Computed values

| compound | symmetry | case | functional | remark | result |
|---|---|---|---|---|---|
| α-Al2O3 | - | Zr_Al, charge 0, spin 1/2, about C1 symmetry, nucleus: Al with 6 O at 1.80 to 2.00 Å, 3.25 Å from the atom with the most spin | HSE06 hybrid DFT | the isotropic part lacks core polarization | ²⁷Al isotropic hyperfine coupling constant 16.5 MHz; ²⁷Al anisotropic hyperfine constant b (A∥ = a + 2b) 0.85 MHz |
| the gas-phase reaction Co(CO)2(NO)(NH3) → Co(CO)2(NO) + NH3 | - | - | ωB97M(2)//PBE0-D3(BJ) | this method missed its lab check | BDE at 298 K 127.5 kJ/mol |
| AlN(10-10) surface with each top-layer Al capped by one NH2 and each top-layer N by one H | - | band of the skeletal bend at CH2 bonded to C and N (mixed with the antisymmetric Hf-N stretch of N bonded to two C and Hf; skeletal bend at N bonded to two C and Hf; one mode per cell) at the reacting site after the step N-H* + Hf(NEtMe)4 → N-Hf(NEtMe)3* + HNEtMe, 0.9 nm² per periodic cell | rev-vdW-DF2 | the product may have lower forms | ω_harm 404 1/cm |
| the gas-phase dissociative ionization e⁻ + TiCp(NH2) → Ti(NH2) + Cp⁺ + 2 e⁻ | - | - | ωB97M-V//ωB97X-D3(BJ) | not checked against measurements; unsure, as CCSD(T) disagrees | minimum energy thermochemically required for the reaction at 0 K 12.71 eV |
| Ge(100)-(2×1) with one OH and one H per dimer, all OH on the same side of the dimer row | - | reaction O-H* + SiMe3(NMe2) → O-SiMe3* + HNMe2 (first ligand exchange), in-plane supercell area 1.28 nm² | RPBE//r2SCAN+rVV10 | r2SCAN+rVV10 missed its lab check on barriers | barrier height referenced to the adsorbed state 0.92 eV; apparent activation energy (TS relative to the separated reactants) 1.05 eV; reverse barrier from the adsorbed products 1.29 eV; maximum uphill energy along the full pathway through desorption, from any state to any later one 1.05 eV |
| Cl/Pd(110) with 4.7 Cl atoms nm⁻² adsorbed on the originally clean surface | - | removal of one surface atom as PdCl2(g), 0.86 nm² slab cell | r2SCAN+rVV10 | not checked against measurements; an upper bound; its electronic state is in doubt; r2SCAN+rVV10's magnetism here may be an artefact | energy cost of removal at the easiest site found, with any ligands abstracted from the surface 5.43 eV |
| adsorbed Mo(C2H4)F4 on Mo(110) | - | - | rev-vdW-DF2 | some starts fell apart, so it may be short-lived | intramolecular C–C bond length of the adsorbed species 1.50 Å; maximum Mo–F bond distance in the adsorbate 2.09 Å |
| NiAl | Pm-3m | Ni on Al's site | PBEsol + dilute-defect thermodynamics | not checked against measurements | effective energy of formation of the defect at low temperature, stoichiometric crystal 0.66 eV |
| Ir grown on Ir(211) by thermal ALD with alternating CpIr(CO)2 and N2H4 pulses | - | doses: 10 Pa for 2 s then 100 Pa for 10 s, with 5 s purges | a mean-field microkinetic model on RPBE//rev-vdW-DF2 (worse than guessing on published processes) | this model missed its lab check; every site acts as a step edge in the model; the precursor already loosens a ligand as it lands; the model has no sink for the precursor's carbon, so any that stays limits growth; near this end, may be a numerical spike | lower limit of the ALD temperature window (scanned from 50 to 400 °C) 225 °C |
| wurtzite GaN with Mg on 25% of the cation sites and Mo on 8.33% of the cation sites | - | stress-free, one quasi-random Ga32Mg12Mo4N48 cell | r2SCAN meta-GGA | not checked against measurements; the gap is narrow, which makes responses unsure | static dielectric constant perpendicular to c at fixed strain 12.08; static dielectric constant along c at fixed strain 13.38 |
| V_O containing one H in amorphous In_5Ga_1Zn_6O_x | - | mean over sites, E_F = E_c, versus ½O2 and ½H2 | r2SCAN meta-GGA | a learned potential made the glass; not checked against measurements; some of its traps are shallow in r2SCAN, and may ionise in a larger cell | energy of formation for charge state -1 4.97 eV |
| B2 RuAl | Pm-3m | Pd on Ru's site | r2SCAN meta-GGA | not checked against measurements | principal value of the isotropic elastic dipole tensor, P (positive = expansive) 1.4 eV |
| N vacancy with added F near the Si3N4/Si(001) interface | - | in the silicon, 0.1 Å away from interface 1 | HISS | one site in one model; shallow levels aren't counted | equilibrium trap charge state with E_F at E_v of Si 2 e; charge state of lowest formation energy at the Si conduction band minimum 0.00 e |
| free-standing (111) slab of cubic (Fm-3m) HfO2 with 5 cation layers | - | at -1.5% biaxial strain, bare, held to its symmetry | r2SCAN+rVV10 | this method missed its lab check; keeps its phase only while its symmetry is held | expansion (+) or contraction (−) of the 1–2 cation layer spacing relative to bulk (numbering starts at the outermost layer, both faces averaged) -1.5 %; expansion (+) or contraction (−) of the 2–3 cation layer spacing relative to bulk (numbering starts at the outermost layer, both faces averaged) 0.3 % |
| AlMe2Cl adsorbed on bare α-quartz SiO2(0001), closed by siloxane bridges | - | molecular adsorbate, areal density 0.70 nm⁻² | r2SCAN+rVV10 | - | net QTAIM charge of the adsorbate 0.04 e; adsorption-induced vacuum level shift 0.50 eV |
| W substituting for Si at the (103)[010] symmetric tilt grain boundary in C11b WSi2 | - | one antisite atom per 1.00 nm² | r2SCAN meta-GGA | not checked against measurements | lowest segregation energy, referenced to a substitutional site in bulk WSi2 (negative values favour segregation) -1.96 eV |
| non-crystalline In–Ga–Zn oxide with [In]:[Ga]:[Zn] = 2:1:2 | - | Zn atom (bonded to 3 O and 1 H; to 4 O without the defect; 1.72 Å from the defect) at an O vacancy holding two H (charge 0; as two H on metals; the missing O was bonded to 1 In, 1 Ga and 2 Zn; nearest metals Zn at 2.0 Å, Zn at 2.0 Å, Ga at 2.5 Å, In at 2.8 Å and Zn at 3.1 Å) | HSE06 on r2SCAN geometries | such values missed their lab check; a learned potential made the glass; includes a lasting rearrangement of the glass | electric quadrupole interaction constant C_Q(⁶⁷Zn) -15.2 MHz |
| A-type La2O3 | - | sodium interstitial migration, path: the lowest for long-range travel within one plane, charge +1 | r2SCAN meta-GGA | not checked against measurements | ΔP_min, lowest principal value of the transition-state elastic dipole tensor less the orientational average of the ground-state one (P > 0 for expansion) 3.1 eV; intermediate principal component of the activation elastic dipole, saddle point minus orientation-averaged ground state (positive if it expands the crystal) 6.0 eV; largest eigenvalue of ΔP_ij = P_ij(saddle) − ⟨P_ij(ground state)⟩ averaged over orientations (positive for lattice expansion) 16.0 eV |
| Cl atom elimination from InCl(PH3) upon gas-phase electron capture to leave the In(PH3)⁻ anion | - | - | CCSD(T)//ωB97X-D3(BJ) | not checked against measurements | minimum energy thermochemically required for the reaction at 0 K 4.12 eV |
| gas-phase ligand exchange Ru(CH3)Cp(CO)2 + Si2H6 → RuHCp(CO)2 + CH3SiH2SiH3 | - | - | ωB97M-V//ωB97X-D3(BJ) | not checked against measurements | Δ_rH(298 K) -68.7 kJ/mol; Gibbs free energy of reaction at 100 °C and 1 bar -76.1 kJ/mol; Gibbs free energy of reaction at 200 °C and 1 bar -77.9 kJ/mol; Gibbs free energy of reaction at 300 °C and 1 bar -79.7 kJ/mol; Gibbs free energy of reaction at 400 °C and 1 bar -81.4 kJ/mol |
| the gas-phase dissociative electron attachment e⁻ + HfCl(OH)2 → HfCl(OH)⁻ + OH | - | - | B2GP-PLYP-D3(BJ)//ωB97X-D3(BJ) | not checked against measurements | minimum energy thermochemically required for the reaction at 0 K 4.82 eV |
| aqueous-phase deprotonation reaction NH4⁺ → NH3 + H⁺ | - | - | ωB97M-V/SMD//B3LYP-D4 with 12 explicit outer waters plus a DLPNO-CCSD(T) correction found without them | the method's mean absolute error on like measurements is 1.0 log units | pK_a at 25 °C 8.4 |
| capture of a free electron by vapor-phase GeH2(NH3) with dissociation to GeH2⁻ + NH3 | - | - | ωB97M-V//ωB97X-D3(BJ) | not checked against measurements | minimum energy thermochemically required for the reaction at 0 K -0.13 eV |
| the aqueous conversion of [Ce(C2H6O7P2)(H2O)7]²⁺ (tricapped trigonal prismatic, singlet, ligand bound by 2 phosphoryl O, protonated at alcohol O and phosphoryl O ×2) to [Ce(C2H7O7P2)(OH)(H2O)6]²⁺ (tricapped trigonal prismatic, singlet, ligand bound by 2 phosphoryl O, protonated at alcohol O and phosphoryl O ×3) | - | balanced by liquid water; ligand, in any protonation state: 1-hydroxyethane-1,1-diphosphonate | PBE0-D3(BJ)/SMD//B3LYP-D4 with no outer waters | not checked against measurements | ΔG° at 25 °C 13.2 kJ/mol |